formula & system & functional & remark & result \\
\hline
near-interface Ga dangling bond backed by three N, SiO₂ on the polar faces of GaN & 0.7 Å into the GaN from interface 1, the Ga face, (0001), of GaN against SiO2, total charge 0, reaction: Ga• + HCl → Ga-Cl + H & RPBE & one path at one site in one model; the released atom ends up bonded, not free; an end point may not be fully relaxed; the path dips below its start; not checked against measurements & initial-state energy on the reaction path, measured from the bare neutral dangling bond and isolated HCl 1.34 eV \\
In dangling bond with two As and one O back bonds near the interface between HfO₂ and In-terminated InAs(001) & 0.3 Å into the InAs from interface 1, the upper cation-terminated (001) face of InAs against HfO2, total charge 0, reaction: In• + HCl → In-Cl + H & HISS & one path at one site in one model; the released atom ends up bonded, not free; an end point may not be fully relaxed; not checked against measurements & initial-state energy on the reaction path, measured from the bare neutral dangling bond and isolated HCl 0.96 eV; ΔETS vs. DB⁰ + HCl(g) 1.06 eV \\